DFT results

| Formula | Symmetry | Method | Result | experiment |
|---|---|---|---|---|
| Sc3Ni15Rh5P6 | R3m | r²SCAN | crystallographic density Dx 7.99 g/cm3; ΔE vs. competing phases -10 meV per atom; crystal binding energy relative to isolated atoms 5.14 eV atom⁻¹; DOS(EF) 0.57 per eV per atom | - |
| CsCu2S2 | I4/mmm | r2SCAN+rVV10 | crystallographic density Dx 5.12 g/cm3; ΔE vs. competing phases -21 meV per atom; crystal binding energy relative to isolated atoms 3.77 eV atom⁻¹; DOS(EF) 0.59 per eV per atom | - |
| KPbSnH | P3m1 | r2SCAN+rVV10 | crystallographic density Dx 5.34 g/cm3; crystal binding energy relative to isolated atoms 2.64 eV atom⁻¹ | - |
| zinc-blende lithium fluoride | F-43m | r2SCAN+rVV10 | crystallographic density Dx 2.21 g/cm3; ΔE vs. competing phases 56 meV per atom; crystal binding energy relative to isolated atoms 4.40 eV atom⁻¹ | LiF (Fm-3m): density = 2.638 g/cm³ (single crystal, 298 K), cohesive energy = 854.33 kJ/mol (standard enthalpy of atomisation at 298 K) |
| Rb2SnAs2 | Ibam | GGA-PBE | crystallographic density Dx 3.84 g/cm3; ΔE vs. competing phases -16 meV per atom; crystal binding energy relative to isolated atoms 2.55 eV atom⁻¹ | - |
| NaH3S2 | C2/m | r2SCAN+rVV10 | crystallographic density Dx 1.17 g/cm3; ΔE vs. competing phases 57 meV per atom; crystal binding energy relative to isolated atoms 2.82 eV atom⁻¹ | - |
| Cs2HfI6 (cesium hafnium iodide) | P-3m1 | r2SCAN+rVV10 | crystallographic density Dx 5.20 g/cm3; ΔE vs. competing phases 21 meV per atom; crystal binding energy relative to isolated atoms 3.32 eV atom⁻¹ | - |
| YNi3H | P6_3/mmc | r²SCAN | crystallographic density Dx 7.55 g/cm3; crystal binding energy relative to isolated atoms 4.37 eV atom⁻¹; DOS(EF) 0.204 per eV per atom | - |